Computed values

a free-standing (011) film of 8 cation layers cut from polar orthorhombic (Pca21) HfO2, polar axis c, with 3 HF taken up on each face per 37 Å² cell; PBEsol on r2SCAN+rVV10 geometries (remark: not checked against measurements; sensitive to the arrangement of H); vacuum level at the polarization's positive face minus that at its negative face -1.53 eV
polar o-phase (Pca21) ZrO2 (001) film with 6 layers of metal ions and vacuum on both sides, c as the polar axis, biaxial strain of -3%, OH⁻/H⁺ adsorbed on the positive/negative polar surfaces, 1 each per 25 Å²; LDA on r2SCAN+rVV10 geometries (remark: not checked against measurements; sensitive to the arrangement of H); vacuum level at the polarization's positive face minus that at its negative face -0.71 eV
polar o-phase (Pca21) Hf0.5Zr0.5O2 (011) film with 8 layers of metal ions and vacuum on both sides, polar axis along c, alternating Hf and Zr planes, 1 NH2⁻ adsorbed on the positive surface and 1 H⁺ on the negative surface per 37 Å² cell; PBEsol on r2SCAN+rVV10 geometries (remark: not checked against measurements; sensitive to the arrangement of H); vacuum level at the polarization's positive face minus that at its negative face 0.79 eV